KNaPa2O6 in R3
functional: r2SCAN
n-type DOS effective mass: 8.6 m_e
effective density of states for electrons at T = 300 K: 6.3e+20 cm^-3
splitting between the lowest and second-lowest conduction bands: 0.08 eV
effective mass of holes: 1.8 m_e
DOS effective mass m*_DOS (holes): 2.4 m_e
300 K effective density of valence-band states NV: 9.6e+19 cm^-3

BaPr2PdO5 in P4/mbm
functional: HSE06
remark: 4f levels left out
theoretical direct gap Eg^dir: 4.21 eV